Within r²SCAN+D3(BJ)-ATM, a neutral O-site vacancy (4-fold site) in LiSc₂TaO₆ in #146 (70-atom cell, from the pure elements) is found to have a defect formation enthalpy ΔH_f of 6.7 eV.
A neutral Mn-site vacancy (next to 4 Cr and 4 V) in VCr₂Mn₃ in #123 (24-atom cell, from the pure elements) was studied in SCAN (remark: doubtful: it includes the strain energy of another functional's geometry), where its defect formation enthalpy ΔH_f equals 2.0 eV.
A neutral La antisite on the Ba site in BaLaF₅ in #15 (28-atom cell, from the pure elements) was studied in SevenNet-l3i5 (machine-learned potential), where its defect formation enthalpy ΔH_f equals 0.5 eV.
Within GGA-PBEsol, a neutral W antisite on the Nb site in NbWTi₂C₄ in #166 (32-atom cell, from the pure elements) is found to have a defect formation enthalpy ΔH_f of 1.1 eV.